Simulation summary

According to r2SCAN+rVV10, In2Zn3S6 (space group R3) has a formation energy of -0.8 eV/atom.